PBE0 run on hexagonal Ca₃Ag₃SbPAs [P-6] (remark: doubtful: it includes the strain energy of another functional's geometry) finished: enthalpy of mixing ΔH_mix from the P31m end members Ca₃Ag₃P₂As and Ca₃Ag₃Sb₂As = 11.46 meV per atom